Computed values

PBE0 gives HfBa3O5 (I4/mcm, no. 140) a calculated band gap of 4.66 eV.

PBEsol gives a (001) film of SrH2 (about 14 Å thick, with F for the outermost H) a calculated band gap of 2.99 eV.

PBE0 predicts that Pt3Ni3Zr2Hf4Ge6 (Pmm2, no. 25) has a calculated band gap of 1.32 eV.

HSE06 predicts that Pb4SO3 (Pm, no. 6) has a calculated band gap of 2.07 eV.

PBE gives NiCoFe(100) (I4mm, no. 107) (d_slab = 3.7 Å) a calculated band gap of 0.00 eV.

PBE0@PBE gives a sheet of GaIn5Se6 a calculated band gap of 2.83 eV.

LDA+U predicts that a sheet of vanadyl arsenate (VAsO5) (P-1, no. 2) (1 ML) has a calculated band gap of 1.82 eV.

r²SCAN predicts that PtCs2C2(11-20) (P-3m1, no. 164) (d_slab = 5.8 Å) (remark: doubtful) has a calculated band gap of 0.72 eV.

revPBE predicts that NiRuGe2 (P4/mmm, no. 123) has a calculated band gap of 0.00 eV.

LDA gives the (10-11) surface of Co6MoSi6 (P6/mmm) (11.0 Å film) a calculated band gap of 0.00 eV.

PBE+D3(BJ) gives a sheet of SnTaS4 (P2/m, no. 10) (2 layers thick) a calculated band gap of 0.00 eV.

PBEsol predicts that CuCoFe2(110) (Pmmm, no. 47) (d_slab = 6.2 Å) has a calculated band gap of 0.00 eV.

PBE gives AlSc2YN4 (Pmm2, no. 25) a calculated band gap of 0.35 eV.

AM05 predicts that NbTaLiNaS6 (R3, no. 146) has a calculated band gap of 0.88 eV.

rev-vdW-DF2 predicts that WMoO4Br4 (Pm) has a calculated band gap of 0.92 eV.

PBEsol predicts that YCeNa2Se4 (C2/m, no. 12) has a calculated band gap of 0.00 eV.

PBE predicts that the (010) surface of HfZrNiP (P21/m) (7.2 Å film) has a calculated band gap of 0.00 eV.

PBE predicts that a (100) film of SnSiO4 (thickness ≈ 9 Å, indices referred to the ordered cell, Se substituted for the outermost O) has a calculated band gap of 0.47 eV.

HSE06 gives a sheet of rhombohedral antimony selenide (R-3m, no. 166) (2 layers thick) a calculated band gap of 0.65 eV. When bulk Sb2Se3 (phase not stated) is measured, the band gap is 1.2 eV (direct, approximate value).

r²SCAN gives a sheet of GaAlSeS a calculated band gap of 2.51 eV.

r2SCAN+rVV10 predicts that CrMoSi2(001) (P21, no. 4) (d_slab = 14.1 Å) has a calculated band gap of 0.00 eV.

PBEsol predicts that WTa(010) (Cmmm, no. 65) (d_slab = 9.3 Å) has a calculated band gap of 0.00 eV.

r²SCAN predicts that Si5C3 (Cm, no. 8) has a calculated band gap of 0.00 eV.

PBE gives a (11-20) film of cadmium silicon phosphide (CdSiP2) (thickness ≈ 8 Å, indices referred to the ordered cell) a calculated band gap of 0.53 eV.

PW91 predicts that MgBC(11-20) (P-6m2, no. 187) (d_slab = 5.7 Å) has a calculated band gap of 0.00 eV.

HSEsol gives GaInZnTe4 (C2, no. 5) a calculated band gap of 1.67 eV.

PBE0@PBE gives the (11-20) surface of LiGaS2 (P3m1) (3.8 Å film) a calculated band gap of 5.06 eV. When bulk LiGaS2 (Pna21) is measured, the band gap is 4.15 eV.

PBEsol gives AlIn5P3As3 (Cm) a calculated band gap of 0.30 eV.

PBEsol gives Cd3BaO4 (Pm-3m, no. 221) a calculated band gap of 0.00 eV.

HSE06 gives InScO3 (R-3, no. 148) a calculated band gap of 5.11 eV.

PBEsol predicts that half-Heusler NiLuSb(110) (F-43m, no. 216) (d_slab = 4.4 Å) has a calculated band gap of 0.15 eV.

PBEsol gives the (11-20) surface of Ni2SSe (P-6m2) (7.0 Å film) a calculated band gap of 0.00 eV.